DFT results

According to PBEsol, Ca3NBi (P63/mmc, hexagonal) (at the lattice parameters of Ca3NSb) (remark: without LO-TO splitting) has an ω_max(Γ) of 603 1/cm. According to HSE06, LuIn2AuO6 (P-1, triclinic) (remark: without LO-TO splitting) has an ω_max(Γ) of 677 1/cm.